formula & space group & case & theory & remark & theoretical E$_{gap}$ [eV] & measured \\
\hline
CoB & - & film with its surfaces parallel to the (100) planes, roughly 8 Å in thickness, outermost Co sites occupied by Ni & PW91 & - & 0.00 & - \\
cubic SrF2 & Fm-3m & - & HSE06 hybrid DFT & - & 9.10 & - \\
CdHgZnTe3 & Imm2 & (010) surface, 9.2 Å film & HSE06@PBE & - & 1.72 & - \\
Sc$_{2}$Se$_{3}$ & Pnma, orthorhombic & (010)-oriented surface, film 3.8 angstroms in thickness & HSE06 hybrid DFT & - & 3.15 & bulk Sc2Se3 (Fddd): band gap = 2.13 eV \\
MnSi$_{2}$ & I4/mcm, tetragonal & (101)-oriented surface, film 3.6 angstroms in thickness & PW91 & doubtful & 0.00 & - \\
NiAl2O4 & Fd-3m & - & revPBE & - & 0.00 & optical gap = 3.34 eV (spinel, ceramic, 298 K, UV-Vis absorption) \\
GaBN2 & R3m & (11-20) surface, 5.8 Å film & DFT (PBEsol) & - & 2.12 & - \\
Sc$_{2}$GaN$_{3}$ & Cmc2$_{1}$, orthorhombic & - & HSE06 hybrid DFT & - & 2.15 & - \\